adsorbate-free Cu(111) surface, ordered monolayer of the alcohol C8H18O (R-OH → RO* + ½ H2, R = octyl); r2SCAN+rVV10 on rev-vdW-DF2 geometries (remark: not checked against measurements; a small difference, which magnifies errors); reaction energy per added molecule (on going from 3.64 to 4.55 per nm², negative if favourable) -0.7 eV; reaction energy per added molecule (on going from 4.55 to 5.21 per nm², negative if favourable) -0.6 eV
amorphous HfO2 with 6.7 OH per nm², inhibitor layer of (dimethylamino)trimethylsilane (bound by SiMe3(NMe2) + H* → SiC3H9* + C2H7N), 1.19 nm² cell; rev-vdW-DF2//r2SCAN+rVV10 (remark: r2SCAN+rVV10 missed its lab check on layers' densities and losses; one patch of a glass that a learned potential made; sensitive to the site); reaction energy per added molecule (from 0 to 0.8 per nm²) -0.89 eV; reaction energy per added molecule (from 0.8 to 1.7 per nm²) -0.92 eV; reaction energy per added molecule (from 1.7 to 2.5 per nm²) -0.64 eV; reaction energy per added molecule (from 2.5 to 3.3 per nm²) -0.32 eV
SiOCH model surface of methylated a-SiO₂ (2.8 Si-CH₃/nm², 1.4 OH/nm²), inhibitor layer of phenylphosphonic acid (bound by PhPO3H2 + OH* → PC6H6O3* + H2O), 1.45 nm² supercell; r2SCAN+rVV10 (remark: this method missed its lab check on layers' densities and losses; another form might fill its gaps; one patch of a glass that a learned potential made; the slab may have a lower form; this layer may not form); reaction energy per added molecule (from 0 to 0.7 per nm²) -0.61 eV; reaction energy per added molecule (from 0.7 to 1.4 per nm²) 0.47 eV
clean α-Al₂O₃(0001) surface, ordered monolayer of the phosphonic acid C11H25O4P (R-PO(OH)2 → RPO3H* + H*, R = 11-hydroxyundecyl, H* on a surface anion); r2SCAN+rVV10 on rev-vdW-DF2 geometries (remark: not checked against measurements; a small difference, which magnifies errors; at one density or more, protons moved, so the layer isn't quite the equation's product; at one density or more, includes a rearrangement of the surface); reaction energy per added molecule (on going from 2.56 to 3.41 per nm², negative if favourable) -2.4 eV; reaction energy per added molecule (on going from 3.41 to 5.11 per nm², negative if favourable) -4.6 eV
adsorbate-free Ru(0001) surface, ordered monolayer of the sulfonic acid C4H10O3S (R-SO3H → RSO3* + ½ H2, R = butyl); optB88-vdW on rev-vdW-DF2 geometries (remark: not checked against measurements; a small difference, which magnifies errors); reaction energy per added molecule (on going from 3.17 to 3.97 per nm², negative if favourable) -2.2 eV; reaction energy per added molecule (on going from 3.97 to 4.54 per nm², negative if favourable) -2.6 eV
bare TiN(100), inhibitor layer of butylsilane (bound by SiH3(nBu) → SiC4H11* + ½ H2), 1.78 nm² cell; r2SCAN+rVV10 (remark: this method missed its lab check on layers' densities and losses; its electronic state is in doubt); reaction energy per added molecule (from 2.2 to 3.4 per nm²) -0.18 eV; reaction energy per added molecule (from 3.4 to 3.9 per nm²) -0.26 eV; reaction energy per added molecule (from 3.9 to 4.5 per nm²) -0.24 eV; reaction energy per added molecule (from 4.5 to 5 per nm²) -0.49 eV
W(110) (clean surface), inhibitor layer of chlorotrimethylsilane (bound by SiMe3Cl → SiC3H9* + Cl*), 1.48 nm² supercell; optB88-vdW//r2SCAN+rVV10 (remark: r2SCAN+rVV10 missed its lab check on layers' densities and losses; its electronic state is in doubt); reaction energy per added molecule (from 0 to 0.7 per nm²) -1.95 eV; reaction energy per added molecule (from 0.7 to 1.3 per nm²) -2.08 eV; reaction energy per added molecule (from 1.3 to 2 per nm²) -1.93 eV; reaction energy per added molecule (from 2 to 2.7 per nm²) -0.34 eV